Cl7CrIn4 (C2/m) | r2SCAN+U+rVV10 | unscreened plasma frequency 1.46 eV | RMS Fermi velocity 2.85 ×10⁵ m/s | product of resistivity and mean free path 81.1 ×10⁻¹⁶ Ω m² | minimum unscreened plasma frequency 0.32 eV | largest principal value of ωp 2.46 eV | ρ0λ along the best axis 29.6 ×10⁻¹⁶ Ω m²
SrInAlGe2 (P3m1) | r²SCAN | unscreened plasma frequency 1.25 eV | RMS Fermi velocity 4.69 ×10⁵ m/s | product of resistivity and mean free path 169 ×10⁻¹⁶ Ω m² | minimum unscreened plasma frequency 0.82 eV | largest principal value of ωp 1.42 eV | ρ0λ along the best axis 141 ×10⁻¹⁶ Ω m²
Au4CaCuZn2 (R-3m) | r²SCAN | unscreened plasma frequency 5.94 eV | RMS Fermi velocity 8.63 ×10⁵ m/s | product of resistivity and mean free path 13.0 ×10⁻¹⁶ Ω m² | minimum unscreened plasma frequency 3.91 eV | largest principal value of ωp 6.73 eV | ρ0λ along the best axis 10.3 ×10⁻¹⁶ Ω m²
AuLaPtSn2 (P2_1/m) | r²SCAN | unscreened plasma frequency 4.79 eV | RMS Fermi velocity 7.56 ×10⁵ m/s | product of resistivity and mean free path 16.9 ×10⁻¹⁶ Ω m² | minimum unscreened plasma frequency 3.81 eV | largest principal value of ωp 5.27 eV | ρ0λ along the best axis 14.0 ×10⁻¹⁶ Ω m²
AgGa5La6 (Immm) | r²SCAN | unscreened plasma frequency 2.17 eV | RMS Fermi velocity 2.37 ×10⁵ m/s | product of resistivity and mean free path 28.4 ×10⁻¹⁶ Ω m² | minimum unscreened plasma frequency 1.98 eV | largest principal value of ωp 2.32 eV | ρ0λ along the best axis 25.0 ×10⁻¹⁶ Ω m²
Cl3La6OsPt2 (C2/m) | r2SCAN+rVV10 | unscreened plasma frequency 2.46 eV | RMS Fermi velocity 3.21 ×10⁵ m/s | product of resistivity and mean free path 27.5 ×10⁻¹⁶ Ω m² | minimum unscreened plasma frequency 1.17 eV | largest principal value of ωp 2.93 eV | ρ0λ along the best axis 20.0 ×10⁻¹⁶ Ω m²
Au2Ba8InRh (P2/m) | r²SCAN | unscreened plasma frequency 1.84 eV | RMS Fermi velocity 2.75 ×10⁵ m/s | product of resistivity and mean free path 42.9 ×10⁻¹⁶ Ω m² | minimum unscreened plasma frequency 1.60 eV | largest principal value of ωp 2.06 eV | ρ0λ along the best axis 36.2 ×10⁻¹⁶ Ω m²
NbRu5Sc2Si2 (P4/mbm) | r²SCAN | unscreened plasma frequency 2.65 eV | RMS Fermi velocity 3.30 ×10⁵ m/s | product of resistivity and mean free path 24.9 ×10⁻¹⁶ Ω m² | minimum unscreened plasma frequency 2.04 eV | largest principal value of ωp 3.57 eV | ρ0λ along the best axis 14.3 ×10⁻¹⁶ Ω m²